DFT results

We ran HSE06 on Pd2B (space group Pnnm) (-1.2% biaxial strain in the (100) plane) and found that its calculated band gap Eg is 0.00 eV.